Computed values

RhAl [Pm-3m], dissolved La, rich limits set by the pure elements or spontaneous vacancies, ignoring other compounds by optB86b-vdW on r2SCAN geometries (remark: the same calculation in r2SCAN missed its lab check; this route is in doubt) -> Rh-rich equilibrium activation enthalpy of diffusion via V_Al, with its most stable site as the zero of energy 1.52 eV, Al-rich equilibrium activation enthalpy of diffusion via V_Al, with its most stable site as the zero of energy 3.25 eV